compound; case; method; ionization potential (IP) [eV]; experiment
B1 ZnO; (001) slab, 8.5 Å film; PBE0@PBE; 6.9; ZnO (P63mc): ionisation energy 7.82 eV (photoemission threshold)